Calculated properties

1. CdAl2 (Fm-3m): vdW-DF formation energy 0.20 eV per atom
2. Ca1 In2 La1 Ni4 (P-6m2): PBEsol formation energy -0.28 eV per atom
3. V7Ir (I4/mmm): HSE06 formation energy -0.35 eV per atom
4. Ta4Nb3 (I4/mmm): MS-PBEl formation energy 0.00 eV per atom
5. C1 Ga2 La1 Mo2 (P4/mmm): r²SCAN+SOC formation energy -0.43 eV per atom
6. Cu1 Ga2 Ir2 Mn1 Ti2 (P-4m2): LDA (remark: doubtful: it includes the strain energy of another functional's geometry) formation energy -0.60 eV per atom
7. ordered Ti0.5Zr0.5Zn (P4/mmm): optB86b-vdW formation energy -0.25 eV per atom
8. K1 O1 Rb1 (P4_2/mmc): r2SCAN formation energy -1.13 eV per atom
9. C2 Si1 Ti1 (P6_3mc): r2SCAN formation energy -0.26 eV per atom
10. Fe1 Ga2 (Fm-3m): LDA (remark: not the ground state; doubtful) formation energy 0.06 eV per atom
11. Hg3ZnSe4 (I-42m): SevenNet-0 (machine-learned potential) formation energy -0.33 eV per atom
12. Al3 Pt2 Ti1 W2 (P4mm): r²SCAN-L formation energy -0.41 eV per atom